Calculated properties

According to hybrid DFT (HSE06), the (110) face of SrZnGa₂ (Cmcm) (8.5 Å film) (remark: doubtful: it includes the strain energy of another functional's geometry) has a surface energy per unit area of 0.7 J/m2.